Calculated properties

LAK on r2SCAN geometries run on amorphous oxide with a metal composition of In:Ga:Zn = 2:1:2, In atom (with a share of the trapped electrons; neighbours O at 2.09, 2.15, 2.26 and 2.35 Å; nearest metal In at 2.81 Å; 2.55 Å from the defect) at interstitial H (charge -1; as a hydroxyl; nearest metals Zn at 2.3 Å, Zn at 2.4 Å, In at 2.5 Å, In at 2.7 Å and In at 3.3 Å) (remark: such values missed their lab check, which had only other elements; a learned potential made the glass; metals trap two of the electrons, and in HSE06 such forms are almost never as stable as charge +1; includes a lasting rearrangement of the glass; the sign means little, as η is near 1) finished: quadrupole coupling C_Q of ¹¹⁵In = 223 MHz, field-gradient asymmetry η = 0.82
transition-state theory on r2SCAN+rVV10 run on Si(100)-(2×1), with one H on each dimer atom, reaction Si-H* + AcOH → Si-OAc* + H2 (AcOH = acetic acid), 1.18 nm² cell, gas at 10 Pa (remark: not checked against measurements) finished: log10 of the prefactor of desorption of the gaseous product in s⁻¹ (250 °C) = 12.4, log10 of the rate constant of desorption of the gaseous product in s⁻¹ (250 °C) = 12.8
PBEsol run on Hf₀.₅Zr₀.₅O₂:Y (Pca2₁, 6.25% cation-site substitution, 1.56% of O sites vacant for charge balance), lattice-matched to the polar phase's (111) plane under +2% biaxial strain, own minimum-energy orientation, cation disorder from a single Hf₁₅Zr₁₅Y₂O₆₃ SQS (remark: not checked against measurements) finished: shortest edge of the pseudocubic cell = 5.093 Å, middle edge of the pseudocubic cell = 5.118 Å, longest edge of the pseudocubic cell = 5.292 Å
r2SCAN run on amorphous indium gallium oxide with an atomic In:Ga ratio of 2:1, In atom (bonded to 5 O; 2.16 Å from the defect) at an O vacancy (charge +2; the missing O was bonded to 3 In and 1 Ga; nearest metals Ga at 2.1 Å, In at 2.2 Å, In at 2.6 Å, In at 2.6 Å and Ga at 3.3 Å) (remark: such values missed their lab check, which had only other elements; a learned potential made the glass) finished: quadrupole coupling C_Q of ¹¹⁵In = 208 MHz, field-gradient asymmetry η = 0.23